r2SCAN+rVV10 predicts that chalcopyrite ZnSiAs2 in I-42d has a static k value of 12.5.